* the reaction Rh(C2H4)2(Cp)* → Rh(C2H4)2* + (Cp)* on Rh(111) precovered with 10.2 O per nm², 1.57 nm² cell: optB88-vdW//rev-vdW-DF2 (remark: the same calculation in rev-vdW-DF2 missed its lab check on clean surfaces' barriers; the barrier may be too high, as the path starts above the reactants' lowest state; the clean surface's value is doubtful; DFT didn't follow the whole path; it binds differently on the clean surface) energy of the transition state less that on the clean surface, both relative to the gas 0.89 eV